Computed values

compound	system	method	remark	mean reaction energy, ΔE_rxn, per molecule [eV]	reaction energy for reinstating the most weakly bound molecule in the layer [eV]
clean Mo(110)	full inhibitor layer of C6H6 (bound by C6H6 → C6H5* + ½ H2), A = 1.54 nm², θ = 2.6 molecules nm⁻²	RPBE//r2SCAN+rVV10	r2SCAN+rVV10 missed its lab check on layers' densities and losses	0.04	0.31
TiN(111), with a full layer of O in the places of the next N, and H on one O in three	full inhibitor layer of trimethoxy(propyl)silane (bound by Si(nPr)(OMe)3 + H* → SiC5H13O2* + CH4O), 1.62 nm² cell, 1.8 molecules per nm²	optB88-vdW//r2SCAN+rVV10	r2SCAN+rVV10 missed its lab check on layers' densities and losses	-1.00	-0.93
amorphous Si3N4 film surface with NH2 and NH site densities of 4.3 and 4.3 nm⁻², respectively	full inhibitor layer of butyltrihydroxysilane (bound by Si(nBu)(OH)3 + NH2* → SiC4H11O3* + NH3), A = 1.16 nm², θ = 3.4 molecules nm⁻²	ωB97M-V//r2SCAN+rVV10	r2SCAN+rVV10 missed its lab check on layers' densities and losses; one patch of a glass that a learned potential made; the slab has a lower form	-1.55	-1.67
Si(100)-(2×1), with one OH and one H on each dimer, and every OH on the same side of the row	full inhibitor layer of butanethiol (bound by BuSH + OH* → C4H9S* + H2O), 1.18 nm² cell, 3.4 molecules per nm²	optB88-vdW//r2SCAN+rVV10	r2SCAN+rVV10 missed its lab check on layers' densities and losses; this layer may not form	-0.28	-0.27
clean Cu(111)	full inhibitor layer of pyrrole (bound by pyrrole → C4H4N* + ½ H2), A = 1.48 nm², θ = 4.0 molecules nm⁻²	r2SCAN+rVV10	this method missed its lab check on layers' densities and losses; the full layer is unfavourable at 200 °C and 100 Pa	-0.37	-0.20
a-SiO2 with an OH site density of 4.1 sites/nm²	full inhibitor layer of pinacolborane (bound by HBpin + H* → BC6H12O2* + H2), A = 1.45 nm², θ = 2.8 molecules nm⁻²	ωB97M-V//r2SCAN+rVV10	r2SCAN+rVV10 missed its lab check on layers' densities and losses; one patch of a glass that a learned potential made; sensitive to the site; the slab has a lower form; this layer may not form	-1.38	-1.02
OH-covered Cu2O(100) (5.6 bridging OH per nm²), a model for native Cu oxide	full inhibitor layer of 3-hexyne (bound by hexyne + H* → C6H11*), A = 1.43 nm², θ = 2.8 molecules nm⁻²	r2SCAN+rVV10	this method missed its lab check on layers' densities and losses; this layer may not form	-1.78	-1.79
bare a-Al2O3	full inhibitor layer of aniline (bound by aniline → C6H6N* + H*), A = 1.11 nm², θ = 2.7 molecules nm⁻²	rev-vdW-DF2//r2SCAN+rVV10	r2SCAN+rVV10 missed its lab check on layers' densities and losses; one patch of a glass that a learned potential made	-1.40	-1.20
clean Ru(0001)	full inhibitor layer of 1,2,4-triazole (bound by triazole → C2H3N3*), A = 1.57 nm², θ = 3.8 molecules nm⁻²	RPBE//r2SCAN+rVV10	r2SCAN+rVV10 missed its lab check on layers' densities and losses	-1.33	-0.91
clean Co(0001)	full inhibitor layer of 3-hexyne (bound by hexyne → C6H9* + ½ H2), A = 1.47 nm², θ = 3.4 molecules nm⁻²	r2SCAN+rVV10	this method missed its lab check on layers' densities and losses	-1.91	-1.13
hydroxylated rutile SnO2(110), with 4.7 terminal OH and 4.7 bridging OH per nm²	full inhibitor layer of butanethiol (bound by BuSH + OH* → C4H9S* + H2O), A = 1.29 nm², θ = 3.1 molecules nm⁻²	r2SCAN+rVV10	this method missed its lab check on layers' densities and losses; this layer may not form	-0.21	-0.11
a-HfO2 with an OH site density of 6.7 sites/nm²	full inhibitor layer of 1-hexyne (bound by BuCCH + OH* → C6H9* + H2O), A = 1.19 nm², θ = 5.0 molecules nm⁻²	HSE06-D3(BJ)//r2SCAN+rVV10	r2SCAN+rVV10 missed its lab check on layers' densities and losses; one patch of a glass that a learned potential made; the full layer is unfavourable at 200 °C and 100 Pa	0.55	0.71
Si0.5Ge0.5(100)-(2×1), with one H on each dimer atom	full inhibitor layer of aniline (bound by aniline → C6H6N* + H*, opening a bond of the surface), 1.22 nm² cell, 3.3 molecules per nm²	ωB97M-V//r2SCAN+rVV10	r2SCAN+rVV10 missed its lab check on layers' densities and losses; this layer may not form	-0.73	-0.63
bare Pt(111)	full inhibitor layer of (dimethylamino)trimethylsilane (bound by SiMe3(NMe2) → SiC5H14N* + ½ H2), 1.67 nm² cell, 1.8 molecules per nm²	rev-vdW-DF2//r2SCAN+rVV10	r2SCAN+rVV10 missed its lab check on layers' densities and losses	-1.02	-0.88
clean W(110)	full inhibitor layer of pentanenitrile (bound by BuCN → C5H8N* + ½ H2), A = 1.48 nm², θ = 2.7 molecules nm⁻²	r2SCAN+rVV10	this method missed its lab check on layers' densities and losses	-3.30	-2.73